Relaxed structures from a DFT study of Ge on C's site at the 90° Shockley partial in C (Fd-3m)

They can include metastable forms and reference structures, such as a clean host or a free molecule. Learned potentials proposed many of the starting structures, and made any amorphous part.

The defect in the dipole's cell (C575Ge), relaxed in r2SCAN:
576
Lattice="12.3639 -12.4029 0.0097 13.8274 12.4029 -0.0127 0 0 10.0687" pbc="T T T"
C 12.919 -10.564 0.016
C 14.332 -10.034 0.017
C 9.909 -8.52 0.012
C 14.274 -8.491 0.012
C 11.36 -7.99 0.012
C 15.697 -7.96 0.009
C 6.929 -6.462 0.012
C 11.339 -6.438 0.01
C 15.684 -6.434 0.007
C 8.399 -5.926 0.004
C 12.797 -5.924 0.009
C 12.819 -4.38 0.008
C 17.144 -4.411 0.007
C 14.285 -3.874 0.006
C 18.59 -3.925 0.018
C 5.406 -3.846 0.004
C 9.899 -3.842 0.006
C 18.63 -2.397 0.026
C 22.823 -2.418 -0.001
C 9.961 -2.289 0.008
C 14.356 -2.333 0.004
C 2.36 -1.81 0.015
C 11.479 -1.792 0.007
C 2.193 -0.243 0.033
C 11.631 -0.248 0.017
C 0.703 0.27 0.015
C 4.978 0.318 0.046
C 13.119 0.254 0.003
C 13.257 1.798 0.005
C 22.368 1.764 0.006
C 4.83 1.893 0.007
C 8.996 1.927 0.018
C 19.263 2.226 0.033
C 14.751 2.3 0.001
C 23.805 2.334 0.004
C 10.43 2.373 0.006
C 14.823 3.846 0.002
C 19.275 3.812 0.015
C 10.483 3.899 0.005
C 11.932 4.391 0.003
C 16.311 4.358 0.003
C 20.761 4.351 0.006
C 7.631 5.946 -0.002
C 11.954 5.924 0.002
C 16.332 5.92 0.001
C 9.074 6.436 0.011
C 13.405 6.437 0
C 17.802 6.443 0.003
C 9.073 7.946 0.023
C 13.384 7.984 -0.002
C 17.774 8.011 -0.002
C 10.5 8.464 -0.003
C 14.824 8.509 -0.002
C 14.756 10.057 -0.002
C 11.852 10.549 -0.011
C 20.071 -1.933 0.114
C 8.775 0.445 0.174
C 20.402 -0.454 0.408
C 7.272 0.457 0.843
C 21.892 -0.443 1.087
C 6.943 1.943 1.138
C 7.665 -3.813 1.234
C 7.676 -2.232 1.203
C 9.265 -1.741 1.249
C 18.101 -0.323 1.232
C 15.302 0.23 1.237
C 24.734 0.254 1.245
C 15.456 1.766 1.249
C 8.324 2.473 1.248
C 5.476 4.459 1.23
C 14.128 5.923 1.23
C 12.587 10.042 1.249
C 10.746 -10.581 1.269
C 12.172 -10.046 1.272
C 12.105 -8.501 1.27
C 16.421 -8.469 1.261
C 9.148 -8.024 1.27
C 13.541 -7.979 1.27
C 9.131 -6.449 1.266
C 13.523 -6.438 1.267
C 17.835 -6.439 1.253
C 19.275 -5.956 1.263
C 6.19 -5.939 1.267
C 10.604 -5.925 1.268
C 14.968 -5.924 1.266
C 19.287 -4.456 1.275
C 10.619 -4.365 1.267
C 14.991 -4.391 1.265
C 6.175 -4.346 1.259
C 20.717 -3.967 1.311
C 12.104 -3.861 1.267
C 16.443 -3.895 1.264
C 20.715 -2.47 1.349
C 16.505 -2.359 1.261
C 3.132 -2.317 1.274
C 12.173 -2.316 1.268
C 17.955 -1.882 1.269
C 22.112 -1.94 1.259
C 4.591 -1.759 1.282
C 13.664 -1.811 1.262
C 13.801 -0.269 1.255
C 4.435 -0.197 1.343
C 9.516 -0.192 1.312
C 2.889 0.296 1.303
C 10.974 0.279 1.283
C 19.906 1.696 1.334
C 11.101 1.827 1.268
C 2.709 1.858 1.268
C 21.536 2.221 1.27
C 12.568 2.322 1.264
C 16.986 2.268 1.252
C 4.097 2.405 1.259
C 17.044 3.827 1.256
C 21.496 3.819 1.262
C 12.637 3.864 1.259
C 8.342 3.958 1.257
C 18.539 4.335 1.271
C 9.78 4.423 1.261
C 14.108 4.366 1.252
C 9.792 5.935 1.265
C 18.552 5.924 1.259
C 11.233 6.438 1.261
C 15.6 6.441 1.25
C 11.223 7.967 1.261
C 15.572 7.997 1.254
C 12.648 8.497 1.255
C 17.026 8.53 1.257
C 14 10.574 1.253
C 13.85 12.144 1.254
C 19.553 0.156 1.469
C 7.37 -0.159 2.317
C 22.486 0.204 2.441
C 6.201 2.47 2.434
C 12.923 -10.562 2.53
C 14.334 -10.03 2.533
C 9.905 -8.525 2.527
C 14.274 -8.491 2.528
C 11.359 -7.993 2.527
C 15.697 -7.967 2.524
C 6.924 -6.464 2.527
C 11.338 -6.44 2.526
C 15.684 -6.441 2.523
C 8.395 -5.923 2.521
C 12.797 -5.925 2.526
C 17.119 -5.939 2.517
C 12.819 -4.381 2.525
C 17.135 -4.429 2.523
C 8.398 -4.339 2.512
C 18.573 -3.963 2.527
C 14.285 -3.874 2.523
C 5.438 -3.816 2.522
C 9.893 -3.836 2.526
C 18.594 -2.478 2.537
C 22.82 -2.398 2.524
C 9.945 -2.279 2.53
C 14.355 -2.333 2.52
C 5.394 -2.217 2.514
C 2.353 -1.81 2.527
C 11.473 -1.788 2.531
C 15.82 -1.837 2.517
C 7.022 -1.698 2.45
C 15.949 -0.29 2.502
C 24.028 -0.281 2.476
C 2.187 -0.24 2.538
C 11.624 -0.247 2.545
C 17.407 0.184 2.473
C 0.708 0.273 2.52
C 13.122 0.255 2.529
C 17.663 1.733 2.535
C 13.26 1.797 2.519
C 22.335 1.764 2.502
C 4.805 1.943 2.525
C 8.963 1.875 2.516
C 10.413 2.349 2.523
C 14.76 2.289 2.505
C 23.795 2.325 2.51
C 14.834 3.819 2.498
C 10.472 3.886 2.519
C 6.196 3.965 2.471
C 20.759 4.347 2.525
C 11.927 4.382 2.516
C 16.322 4.353 2.51
C 7.624 4.452 2.506
C 11.949 5.915 2.514
C 16.366 5.925 2.497
C 7.624 5.953 2.514
C 9.058 6.436 2.521
C 13.416 6.426 2.467
C 17.821 6.448 2.507
C 9.071 7.944 2.542
C 13.387 7.988 2.51
C 17.787 8.029 2.512
C 10.494 8.472 2.523
C 14.823 8.511 2.51
C 14.754 10.06 2.51
C 11.841 10.57 2.498
C 19.975 -1.946 2.646
C 8.822 0.315 2.553
C 19.254 2.23 2.582
C 19.269 3.811 2.55
C 5.027 0.447 2.697
C 19.649 -0.46 2.943
C 6.518 0.453 3.375
C 18.147 -0.451 3.612
C 14.239 5.845 3.593
C 21.942 -0.314 3.738
C 6.844 1.931 3.669
C 14.131 4.338 3.737
C 15.634 6.427 3.734
C 12.577 10.074 3.748
C 10.737 -10.583 3.782
C 12.168 -10.048 3.787
C 12.103 -8.503 3.787
C 16.419 -8.463 3.788
C 9.158 -8.008 3.787
C 13.54 -7.981 3.787
C 9.138 -6.442 3.782
C 13.522 -6.44 3.785
C 17.838 -6.439 3.774
C 6.184 -5.94 3.786
C 10.606 -5.921 3.784
C 14.966 -5.928 3.783
C 19.276 -5.95 3.786
C 10.622 -4.365 3.783
C 14.988 -4.397 3.782
C 19.287 -4.446 3.796
C 6.173 -4.35 3.779
C 20.721 -3.956 3.818
C 12.106 -3.86 3.783
C 16.435 -3.905 3.78
C 7.66 -3.815 3.77
C 16.491 -2.381 3.779
C 3.124 -2.322 3.78
C 12.177 -2.316 3.784
C 7.667 -2.23 3.751
C 17.924 -1.933 3.768
C 22.087 -1.889 3.778
C 4.56 -1.759 3.777
C 13.667 -1.81 3.78
C 9.226 -1.743 3.808
C 13.805 -0.266 3.782
C 4.286 -0.188 3.839
C 15.294 0.236 3.769
C 2.841 0.295 3.805
C 10.925 0.284 3.817
C 24.728 0.256 3.751
C 11.089 1.824 3.787
C 15.448 1.778 3.776
C 2.705 1.864 3.785
C 12.566 2.32 3.778
C 16.968 2.281 3.776
C 21.583 2.294 3.791
C 4.097 2.422 3.786
C 8.284 2.389 3.757
C 17.036 3.835 3.777
C 21.526 3.849 3.782
C 8.319 3.918 3.765
C 12.632 3.862 3.772
C 18.531 4.346 3.791
C 9.76 4.399 3.774
C 5.48 4.455 3.751
C 9.755 5.925 3.763
C 18.542 5.926 3.779
C 11.179 6.423 3.763
C 11.214 7.967 3.777
C 15.571 8 3.765
C 17.021 8.527 3.77
C 12.636 8.552 3.757
C 14.006 10.587 3.765
C 13.856 12.15 3.758
C 20.714 -2.45 3.851
C 9.369 -0.199 3.857
C 20.129 1.723 3.857
C 20.495 0.178 3.988
C 6.425 -0.178 4.83
C 12.92 -10.562 5.05
C 9.909 -8.52 5.047
C 14.274 -8.49 5.046
C 11.36 -7.99 5.046
C 15.698 -7.959 5.043
C 6.924 -6.462 5.046
C 11.339 -6.438 5.044
C 15.685 -6.434 5.042
C 8.396 -5.926 5.038
C 12.798 -5.924 5.043
C 17.125 -5.929 5.036
C 12.819 -4.379 5.042
C 17.145 -4.41 5.041
C 8.402 -4.348 5.028
C 14.286 -3.873 5.041
C 5.404 -3.847 5.038
C 9.898 -3.843 5.04
C 22.82 -2.412 5.033
C 5.344 -2.29 5.028
C 9.961 -2.289 5.042
C 14.356 -2.331 5.039
C 11.479 -1.791 5.041
C 15.829 -1.837 5.032
C 6.797 -1.724 4.962
C 15.998 -0.296 5.002
C 24.08 -0.275 5.013
C 17.554 0.189 4.962
C 22.635 0.198 4.979
C 0.704 0.276 5.05
C 13.118 0.257 5.037
C 17.702 1.735 5.01
C 13.257 1.802 5.039
C 22.367 1.765 5.041
C 4.829 1.894 5.041
C 14.751 2.306 5.035
C 23.805 2.334 5.039
C 6.203 2.449 4.967
C 10.415 2.357 5.04
C 14.831 3.849 5.036
C 19.272 3.813 5.05
C 10.459 3.866 5.039
C 6.192 3.955 5.001
C 7.624 4.442 5.023
C 11.886 4.355 5.037
C 16.314 4.357 5.037
C 20.759 4.351 5.04
C 7.626 5.946 5.032
C 11.747 5.851 5.037
C 16.334 5.913 5.036
C 9.061 6.437 5.045
Ge 13.411 6.443 5.034
C 17.798 6.441 5.038
C 17.771 8.01 5.033
C 13.375 8.212 5.032
C 10.493 8.469 5.031
C 14.839 8.568 5.032
C 14.78 10.092 5.032
C 11.846 10.562 5.023
C 14.333 -10.032 5.051
C 18.591 -3.926 5.052
C 18.63 -2.397 5.061
C 20.072 -1.933 5.149
C 2.372 -1.788 5.05
C 2.2 -0.231 5.067
C 11.63 -0.247 5.051
C 4.978 0.319 5.08
C 8.987 1.917 5.052
C 19.261 2.227 5.068
C 9.067 7.948 5.058
C 8.769 0.439 5.209
C 20.402 -0.453 5.443
C 7.268 0.454 5.879
C 21.893 -0.442 6.122
C 7.675 -2.233 6.238
C 6.94 1.941 6.174
C 10.745 -10.581 6.304
C 12.172 -10.046 6.307
C 12.105 -8.501 6.305
C 16.421 -8.468 6.296
C 9.148 -8.024 6.305
C 13.542 -7.979 6.304
C 9.13 -6.449 6.3
C 13.523 -6.438 6.302
C 17.836 -6.439 6.29
C 19.276 -5.956 6.301
C 6.185 -5.939 6.305
C 10.603 -5.925 6.302
C 14.969 -5.924 6.3
C 19.287 -4.456 6.311
C 10.619 -4.365 6.301
C 14.991 -4.391 6.299
C 6.173 -4.346 6.294
C 20.716 -3.966 6.348
C 12.104 -3.86 6.302
C 16.443 -3.894 6.298
C 7.664 -3.813 6.268
C 16.505 -2.358 6.295
C 3.134 -2.313 6.311
C 12.173 -2.315 6.302
C 17.956 -1.882 6.303
C 22.112 -1.939 6.295
C 4.592 -1.757 6.319
C 13.664 -1.81 6.297
C 9.264 -1.742 6.284
C 13.801 -0.267 6.29
C 18.1 -0.322 6.266
C 9.514 -0.194 6.347
C 15.3 0.235 6.274
C 2.891 0.301 6.34
C 10.973 0.278 6.318
C 24.734 0.256 6.283
C 11.098 1.824 6.304
C 15.455 1.775 6.29
C 2.71 1.861 6.304
C 21.535 2.222 6.305
C 12.567 2.322 6.301
C 16.985 2.27 6.29
C 4.097 2.406 6.294
C 8.32 2.469 6.284
C 17.042 3.829 6.296
C 21.494 3.82 6.296
C 12.633 3.862 6.304
C 8.336 3.954 6.295
C 14.131 4.339 6.334
C 18.536 4.336 6.309
C 9.77 4.417 6.302
C 5.477 4.459 6.266
C 9.761 5.935 6.322
C 18.544 5.923 6.301
C 11.181 6.431 6.311
C 15.635 6.429 6.335
C 11.214 7.974 6.294
C 15.572 8.003 6.3
C 17.026 8.532 6.294
C 12.636 8.553 6.306
C 12.576 10.072 6.306
C 14.003 10.587 6.293
C 13.852 12.151 6.29
C 20.715 -2.47 6.385
C 4.436 -0.195 6.379
C 19.905 1.696 6.369
C 19.552 0.156 6.503
C 14.239 5.847 6.477
C 7.369 -0.16 7.352
C 8.398 -4.339 7.546
C 7.022 -1.698 7.486
C 15.949 -0.29 7.537
C 24.028 -0.28 7.52
C 17.407 0.184 7.508
C 22.486 0.205 7.478
C 22.335 1.764 7.537
C 23.795 2.325 7.545
C 6.201 2.47 7.47
C 6.196 3.965 7.508
C 7.624 4.452 7.546
C 14.754 10.06 7.549
C 11.841 10.57 7.55
C 12.923 -10.562 7.567
C 14.334 -10.03 7.569
C 9.905 -8.525 7.562
C 14.274 -8.491 7.563
C 11.359 -7.993 7.562
C 15.697 -7.967 7.559
C 6.924 -6.464 7.563
C 11.338 -6.44 7.56
C 15.684 -6.441 7.558
C 8.395 -5.923 7.555
C 12.797 -5.925 7.56
C 17.119 -5.939 7.553
C 12.819 -4.381 7.559
C 17.135 -4.429 7.557
C 18.573 -3.963 7.562
C 14.285 -3.874 7.557
C 5.438 -3.816 7.559
C 9.893 -3.836 7.56
C 18.594 -2.478 7.571
C 22.82 -2.398 7.562
C 9.945 -2.279 7.565
C 14.355 -2.333 7.554
C 5.394 -2.217 7.55
C 2.353 -1.81 7.564
C 11.473 -1.788 7.566
C 15.82 -1.837 7.55
C 2.188 -0.24 7.573
C 11.624 -0.247 7.581
C 0.708 0.273 7.557
C 8.821 0.315 7.588
C 13.122 0.255 7.565
C 17.663 1.733 7.571
C 13.26 1.797 7.56
C 4.804 1.943 7.561
C 8.963 1.875 7.552
C 19.254 2.23 7.617
C 10.413 2.349 7.56
C 14.76 2.289 7.563
C 14.834 3.819 7.572
C 19.269 3.811 7.586
C 10.472 3.886 7.558
C 20.759 4.347 7.56
C 11.927 4.382 7.559
C 16.322 4.353 7.561
C 11.949 5.915 7.559
C 16.366 5.924 7.571
C 7.624 5.953 7.56
C 9.059 6.436 7.574
C 13.416 6.426 7.603
C 17.821 6.448 7.566
C 9.071 7.944 7.581
C 13.387 7.988 7.555
C 17.787 8.029 7.552
C 10.494 8.472 7.559
C 14.823 8.51 7.553
C 19.975 -1.946 7.681
C 5.027 0.447 7.732
C 19.649 -0.46 7.977
C 6.518 0.453 8.411
C 18.147 -0.452 8.646
C 6.846 1.932 8.705
C 10.738 -10.583 8.818
C 12.168 -10.049 8.822
C 12.103 -8.503 8.822
C 16.419 -8.463 8.823
C 9.159 -8.008 8.821
C 13.54 -7.981 8.821
C 9.139 -6.442 8.816
C 13.521 -6.44 8.819
C 17.837 -6.439 8.81
C 6.189 -5.94 8.823
C 10.606 -5.921 8.818
C 14.965 -5.928 8.817
C 19.275 -5.95 8.824
C 10.622 -4.365 8.817
C 14.988 -4.398 8.817
C 19.288 -4.446 8.832
C 6.175 -4.349 8.815
C 12.106 -3.861 8.817
C 16.435 -3.906 8.814
C 7.661 -3.814 8.804
C 16.491 -2.382 8.813
C 3.122 -2.327 8.816
C 12.177 -2.317 8.818
C 7.668 -2.23 8.786
C 17.924 -1.934 8.802
C 22.087 -1.891 8.814
C 4.559 -1.76 8.814
C 13.667 -1.811 8.815
C 9.226 -1.742 8.844
C 13.805 -0.268 8.817
C 21.942 -0.315 8.774
C 15.295 0.231 8.806
C 2.839 0.29 8.841
C 24.728 0.255 8.789
C 11.092 1.827 8.823
C 15.45 1.77 8.818
C 2.704 1.862 8.821
C 12.566 2.32 8.816
C 16.97 2.278 8.814
C 21.584 2.293 8.826
C 4.096 2.42 8.821
C 8.288 2.392 8.793
C 17.038 3.834 8.818
C 21.527 3.849 8.816
C 8.324 3.921 8.802
C 12.637 3.863 8.816
C 18.534 4.345 8.829
C 9.771 4.405 8.814
C 14.108 4.365 8.82
C 5.479 4.455 8.787
C 9.786 5.925 8.82
C 14.128 5.921 8.84
C 18.549 5.927 8.82
C 11.231 6.431 8.813
C 15.599 6.439 8.819
C 11.223 7.96 8.81
C 15.57 7.994 8.811
C 12.648 8.496 8.809
C 17.021 8.526 8.808
C 12.588 10.044 8.805
C 14.003 10.574 8.805
C 13.855 12.144 8.795
C 20.722 -3.956 8.854
C 20.714 -2.451 8.887
C 4.285 -0.19 8.875
C 9.37 -0.197 8.892
C 10.925 0.285 8.852
C 20.131 1.723 8.891
C 20.495 0.177 9.023
C 6.427 -0.177 9.865
C 6.798 -1.723 9.997
C 15.999 -0.302 10.036
C 24.082 -0.281 10.047
C 17.555 0.187 9.996
C 22.636 0.194 10.013
C 17.704 1.732 10.045
C 6.204 2.45 10.002
C 6.193 3.955 10.035
C 17.123 -5.929 10.07
C 8.404 -4.348 10.062
C 5.345 -2.29 10.062
C 15.83 -1.84 10.066
C 7.626 4.443 10.058
